{"formula": "clean (001)-oriented C54 TiSi2 surface", "case": "C atom (bonded to F, and to 2 Si and 2 Ti of the surface) of intact adsorbed CF, at a coverage of 0.64/nm²", "xc": "r2SCAN ΔSCF on r2SCAN+rVV10 geometries", "remark": "not checked against measurements; the thin slab distorts; the surface is metastable, as it has a lower form; at best metastable, as a reacted form is lower", "shift in C 1s core ionisation energy (binding energy plus adsorbate-free surface work function) relative to carbon attached to 4 H in CH4 gas [eV]": -2.35, "initial-state C 1s binding energy shift (vs. C bound to 4 H in gaseous CH4, work function of the adsorbate-free surface added) [eV]": 2.34, "final-state (FS) term of the C 1s CLS (ref. C bound to 4 H in CH4 gas, adsorbate-free surface WF added) [eV]": -4.69}
{"formula": "N diffusion along the Σ3 (110) twist grain boundary in bcc Mo", "xc": "RPBE", "remark": "the same calculation in r2SCAN missed its lab check", "ΔE_seg (reference: most stable solute site in bulk Mo, negative = segregation favored) [eV]": -1.26}